Calculated properties

Task: estimate the r2SCAN+rVV10 result for MeCpH adsorbed on bare Cu(111) (coverage 1.14 per nm², intact).
Answer: shortest adsorbate–surface C–Cu distance 2.23 Å and largest change in carbon-carbon bond length on adsorption 0.043 Å